Task: estimate the DFT-r2SCAN result for the Ar-doped Σ17(410)[001] symmetric tilt grain boundary in fcc Cu (solute coverage of one atom per 0.79 nm²) (remark: not checked against measurements).
Answer: free-surface segregation energy from a substitutional site in bulk Cu (negative if bound) (solute left where the cleavage finds it) -5.48 eV

Q: What does DFT-r2SCAN give for Pd segregated to the coincidence interface between Cu(111) and N-terminated wurtzite AlN(000-1) (one solute per 0.72 nm² of interface, lattice-matched at 13:9 surface cells with a 13.9° twist, mismatch strain of -2.2% and -2.2% taken up by AlN) (remark: not checked against measurements; an idealized interface, with no sites tried inside the AlN; the cell's two interfaces act on each other across the thin layer; the fracture surfaces are metastable; the conductor would break within itself first)?
A: The free-surface segregation energy from a substitutional site in bulk Cu (negative if bound) (solute on the Cu fracture surface) is -0.35 eV.